Compound & Method & Remark & ΔE$_r$ (each adsorbed species calculated separately) [eV] \\
\hline
reaction N$_2$H$_4$* + F* → NH$_2$NH* + HF* on the Ru(0001) surface & r2SCAN+rVV10//rev-vdW-DF2 & not checked against measurements & 0.14 \\